Task: estimate the MS1 result for SrAg2S2 (I4/mmm).
Answer: harmonic mean of the directional hole effective masses 0.636 m_0

Q: What does HISS give for rhombohedral Ti$_2$GeN (R-3m, rhombohedral)?
A: The V/N is 13 A^3/atom.

Task: estimate the PET-OMAD-S (machine-learned potential) result for rhombohedral CdHg$_2$Be$_2$Te$_5$ (R3m, rhombohedral).
Answer: ΔH$_f$ -0.2 eV/atom

Task: estimate the mBEEF result for tetragonal Ti$_4$NiPd (P4/mmm, tetragonal).
Answer: V/N 15 A^3/atom

Q: What does r²SCAN+D3(BJ) give for monoclinic LuSbBr$_6$ (C2, monoclinic)?
A: The theoretical lowest direct bandgap is 3.386 eV.

Task: estimate the GGA-PBEsol result for In2PbI6 (R3) (remark: without LO-TO splitting).
Answer: top zone-centre optical mode 139 cm-1

Q: What does PET-OMat-S (machine-learned potential) give for rhombohedral YCo$_2$Zn (R3m, rhombohedral)?
A: The G$_H$ is 40.79 GPa, the polycrystalline Young's modulus (Hill) is 106.1 GPa, the C11 is 172.3 GPa, the C12 is 72.65 GPa, the C13 is 53.58 GPa and the C33 is 114.8 GPa.

Q: What does PET-OMat-S (machine-learned potential) give for orthorhombic In$_2$Ga$_3$BP$_6$ (Pmm2, orthorhombic)?
A: The bulk modulus B$_0$ is 77 GPa.